Calculations on epitaxial Co strained to the in-plane lattice of V(110) with r2SCAN+rVV10 yield a lower principal misfit strain (positive if stretched) (against its own hcp (0001)) of -1.4 %, a higher principal misfit strain (positive if stretched) (against its own hcp (0001)) of 20.8 % and an epitaxial strain relative to bcc (110) at the same volume per atom (positive = tensile) of 7.7 %.